DFT results

According to harmonic transition-state theory on r²SCAN+rVV10//rev-vdW-DF2, the reaction Ir(CH3C(O)CHC(CH2)O)(CO)2* → Ir(CO)2* + CH3C(O)CHC(CH2)O* on Si-terminated IrSi(011) (axes b < a < c) (remark: the same calculation in rev-vdW-DF2 missed its lab check on barriers) has a log10 of the backward rate constant in s⁻¹ (300 °C, per site at unit coverages) of -4.5. At the DD-r²SCAN level, a Si monovacancy (VSi) in zinc-blende Si0.5Ge0.5 (ordered-alloy cell, N↑ − N↓ equivalent to 1 μB with defect charge +1 and 0 μB with defect charge 0) (remark: the spin is unsure; a lower electronic state was found; other motions may carry the capture; from an extrapolated curve; such barriers missed their lab check, and real ones can be far lower) shows a Marcus capture barrier (electron capture at charge +1) of 0.71 eV. According to r²SCAN-D4//ωB97X-D3(BJ), gas-phase dissociative attachment (e + Al(AsH3) → AsH3 + Al⁻) (remark: not checked against measurements) has a thermochemical threshold energy at 0 K of -0.26 eV. At the LAK on r²SCAN geometries level, a Ga atom (neighbours O at 1.84, 1.88 and 1.88 Å; H at 1.58 Å; nearest metal Zn at 2.91 Å; 1.58 Å from the defect) at an O vacancy holding two H (charge 0; as two H on metals; the missing O was bonded to 1 In and 2 Ga; nearest metals Ga at 1.6 Å, In at 2.2 Å, Ga at 2.5 Å, Zn at 2.9 Å and Ga at 3.6 Å) in a-InGaZnO4 (low density, 5.53 g/cc) (remark: such values missed their lab check; a learned potential made the glass) shows a quadrupole coupling C_Q of ⁷¹Ga of -18.4 MHz and a field-gradient asymmetry η of 0.85.